4H-silicon carbide, oxygen at the carbon position neighboring carbon on the silicon site (O$_\text{C}$–C$_\text{Si}$), 4H polytype, charge +1, spin 1/2, on the hexagonal site of C and the quasi-cubic site of Si, about Cs symmetry, nucleus: Si with 4 C at 1.88 to 1.93 Å, 3.04 Å from the atom with the most spin, mean of 2 alike by HSE06 (remark: the isotropic part lacks core polarization) → isotropic part of the ²⁹Si hyperfine tensor -23.9 MHz, ²⁹Si dipolar hyperfine coupling T (A∥ = a$_{iso}$ + 2T) -2.04 MHz
amorphous In$_2$O$_3$, In atom (bonded to 5 O at 2.07 to 2.38 Å), defect-free, quenched sample 5 by r2SCAN (remark: such values missed their lab check, which had only other elements; a learned potential made the glass) → ¹¹⁵In nuclear quadrupole coupling constant (C_Q) 286 MHz, quadrupolar asymmetry parameter η$_Q$ 0.80
inward N diffusion step at the Ti$_5$Si$_3$(0001) surface terminated by Si and Ti, 2.1 N atoms/nm², from its most stable site up to 2.15 Å deep to that 2.15 to 4.3 Å deep by RPBE + harmonic transition-state theory on rescaled rev-vdW-DF2 geometries and vibrations (remark: not checked against measurements) → log₁₀(k/s⁻¹) at 200 °C -20.8, log₁₀(k/s⁻¹) at 300 °C -14.9, log₁₀(k/s⁻¹) at 400 °C -10.7
CuAu-type InGaAs$_2$, arsenic vacancy neighboring tin at the indium position (V$_\text{As}$–Sn$_\text{In}$), In and Ga in alternate (001) planes (the real alloy is mostly random), charge 0, atom: Sn with 3 As at 2.66 to 2.73 Å and 1 In at 3.23 Å, part of the defect by r2SCAN ΔSCF (remark: such values missed their lab check, which had only other elements; one k-point can split like atoms by about 0.3 eV) → Sn 3d XPS chemical shift vs. Sn on the In site (q = +1) -1.00 eV, initial-state contribution to the Sn 3d core-level shift relative to substitutional Sn on the In site in charge state +1 -0.96 eV, final-state component of the Sn 3d CLS (vs. Sn_In with q = +1) -0.04 eV
the reaction Rh(Me-amd)(CO)* → Rh(Me-amd)* + CO* on Si-terminated MnP-type RhSi(011) (axes b < a < c) precovered with 15.2 Si per nm², 1.58 nm² cell, Me-amd: N,N'-dimethylacetamidinate by harmonic transition-state theory on r2SCAN+rVV10//rev-vdW-DF2 (remark: the same calculation in rev-vdW-DF2 missed its lab check on clean surfaces' barriers; the surface itself rearranges; an adsorbed state may be short-lived; the barrier may be far too high, as the path may not begin at the reactant's lowest pose) → log₁₀ of the forward rate constant k$_f$ (s⁻¹) at 200 °C 1.2, log₁₀ of the forward rate constant k$_f$ (s⁻¹) at 300 °C 3.3, log₁₀ of the forward rate constant k$_f$ (s⁻¹) at 400 °C 4.7
Mo$_3$Al (space group Pm-3n), yttrium at the aluminum position (Y$_\text{Al}$) by r2SCAN (remark: not checked against measurements) → solution energy of Y relative to bulk Y and bulk Al 3.94 eV
silicon (space group P6$_3$/mmc), (0001) slab, hexagonal-diamond structure, 19.0 Å slab, cut between atomic planes 2.37 Å apart, reconstructed in a cell of 3.83 × 6.63 Å, for the Si atom 0.50 Å below the outermost atom by r2SCAN (remark: may depend on the slab's thickness) → Bader charge -0.34 e, minimum Si-Si distance 2.277 Å
beryllium and titanium co-doped zinc blende GaN, 16.7 at.% Be and 16.7 at.% Ti on the cation sublattice, stress-free, one quasi-random Ga32Be8Ti8N48 cell by r2SCAN (remark: not checked against measurements) → ΔE vs. wurtzite (B4) 6.5 meV per formula unit